Simulation summary

| formula | space group | system | method | result |
|---|---|---|---|---|
| trigonal AuPbAs | #156 | on the lattice of AuSnAs | r2SCAN | electronic density of states near the Fermi level (within about 0.2 eV) 0.446 states/eV per atom; average vF 10.06 10⁵ m/s |
| orthorhombic Ta5Mo | #65 | - | r2SCAN | electronic density of states near the Fermi level (within about 0.2 eV) 1.067 states/eV per atom; directionally averaged bare plasma frequency 6.759 eV; bulk resistivity × MFP, directional mean 6.186 10⁻¹⁶ Ω m² |
| tetragonal ScAgGa2 | #123 | - | PBEsol | electronic density of states near the Fermi level (within about 0.2 eV) 0.486 states/eV per atom; average vF 6.554 10⁵ m/s; Voigt–Reuss–Hill shear modulus 46.43 GPa; modulus of elasticity (Hill average) 119.6 GPa; elastic tensor component C11 140.9 GPa; elastic tensor component C12 66.29 GPa |
| tetragonal HfZrZnIn | #139 | - | HSE06 | electronic density of states near the Fermi level (within about 0.2 eV) 0.650 states/eV per atom |